DFT results

Crystal; Space group; Functional; Result
Li2BaSiSe4; I-42m; r2SCAN+rVV10; "per-atom electron population of the occupied Ba(5p) states 6.0; occupied Ba 5p band center relative to the valence band maximum -12.29 eV; per-atom electron population of the occupied Si(3p) states 2.3; per-atom electron population of the occupied Se(4p) states 5.0; occupied Se 4p band center relative to the valence band maximum -1.92 eV"
LaIrGa2Al4; P4/mmm; DFT-r2SCAN; "NN Ga–Ga separation 2.44 angstrom; minimum iridium–aluminum bond distance d_min 2.53 angstrom; minimum lanthanum–gallium bond distance d_min 3.25 angstrom"
TiRh2Al8; Immm; DFT-r2SCAN; heat of formation -0.6 eV/atom
V7Ni6; R-3m; DFT-r2SCAN; "mean atoms-in-molecules (AIM) basin volume for V 11.4 Å³; mean atoms-in-molecules (AIM) basin volume for Ni 13.0 Å³"